When Sc2NiZn [#123] is calculated with MACE-MPA-0 (machine-learned potential), the K_0 is 81 GPa. When Sc4AsN3 [#221] is calculated with PBEsol, the K_0 is 153 GPa. We ran PBEsol on Ti6InSn [#187] and found that its K_0 is 122 GPa. When BaCaAg2Zn2 [#164] is calculated with PET-MAD-S 1.6 (machine-learned potential), the K_0 is 40 GPa. We ran r2SCAN on Ga3AlAs2Sb2 [R3m] and found that its K_0 is 60 GPa. We ran PET-OMat-S (machine-learned potential) on VNi2Si2 [#127] and found that its K_0 is 195 GPa. We ran SevenNet-0 (machine-learned potential) on Ba4Au [Pm-3m] and found that its K_0 is 21 GPa. When Zn9Li [#123] is calculated with MACE-MPA-0 (machine-learned potential) (remark: doubtful: the cell is unstable against strain in DFT), the K_0 is 55 GPa.